Q: What does r²SCAN give for BaCu2SiS3Se in P1?
A: The atomic volume is 23.0 Å^3/atom.

Q: What does PET-MAD-S 1.6 (machine-learned potential) give for Fr2Cs3HBr4 in Cm (remark: doubtful: the cell and its end members may not have kept one structure)?
A: The alloy formation enthalpy from the I4/m parent compounds Fr5HBr4 and Cs5HBr4 is -8.913 meV per atom.